Formula & System & Functional & Remark & Result \\
\hline
amorphous InGaZnO4 of low density (4.75 g/cm³) & O atom (bonded to 2 Ga and 1 Zn; 2.89 Å from the defect) at an O vacancy holding one H (charge -1; as H on metal; the missing O was bonded to 1 In, 2 Ga and 1 Zn; nearest metals Ga at 1.9 Å, Ga at 2.2 Å, In at 2.3 Å, Ga at 2.9 Å and Zn at 3.0 Å) & r²SCAN & such values missed their lab check; a learned potential made the glass; metals trap two of the electrons, and in HSE06 such forms are almost never as stable as charge +1 & C_Q (e²qQ/h) of ¹⁷O 4.80 MHz; ηQ 0.70 \\
amorphous indium gallium zinc oxide with an atomic ratio of In:Ga:Zn = 3:1:1 & O atom (bonded to 2 In, 1 Ga and 1 Zn; 3.51 Å from the defect) at an O vacancy holding one H (charge -1; as H on metal; the missing O was bonded to 3 In; nearest metals In at 1.8 Å, In at 2.0 Å, In at 2.5 Å, Zn at 2.6 Å and In at 3.6 Å) & r²SCAN & such values missed their lab check; a learned potential made the glass; metals trap two of the electrons, and in HSE06 such forms are almost never as stable as charge +1 & C_Q (e²qQ/h) of ¹⁷O 2.69 MHz; ηQ 0.43 \\
amorphous In-Ga-Zn oxide (In:Ga:Zn = 5:1:3) & O atom (bonded to 3 In and 1 Zn; 3.45 Å from the defect) at interstitial H (charge -1; as H on metal; nearest metals In at 1.8 Å, Zn at 1.9 Å, In at 2.3 Å, Ga at 2.5 Å and Zn at 3.4 Å) & LAK on r2SCAN geometries & such values missed their lab check; a learned potential made the glass; usually not the lowest form at this charge; the sign means little, as η is near 1 & C_Q (e²qQ/h) of ¹⁷O 1.77 MHz \\
amorphous indium gallium zinc oxide with an atomic ratio of In:Ga:Zn = 2:1:1 & O atom (bonded to 2 In, 1 Ga and 1 Zn; 3.27 Å from the defect) at an O vacancy holding two H (charge +2; as one H on metal and a hydroxyl; the missing O was bonded to 1 In, 1 Ga and 2 Zn; nearest metals In at 1.8 Å, Zn at 2.0 Å, Zn at 2.2 Å, Ga at 2.4 Å and Zn at 3.6 Å) & r²SCAN & such values missed their lab check; a learned potential made the glass & C_Q (e²qQ/h) of ¹⁷O -3.16 MHz; ηQ 0.87 \\
amorphous indium gallium zinc oxide with an atomic ratio of In:Ga:Zn = 1:1:2 & O atom (neighbours Zn at 1.84 Å (which has 4 O), Zn at 1.98 Å (4 O), Zn at 2.03 Å (4 O), In at 2.24 Å (5 O); 2.6 Å from the defect) at an O vacancy holding two H (charge 0; as two H on metals; the missing O was bonded to 2 In and 2 Zn; nearest metals Zn at 2.1 Å, Zn at 2.2 Å, In at 2.2 Å, In at 2.5 Å and Zn at 3.5 Å) & HSE06 on r2SCAN geometries & such values missed their lab check; a learned potential made the glass & C_Q (e²qQ/h) of ¹⁷O 2.58 MHz; ηQ 0.89 \\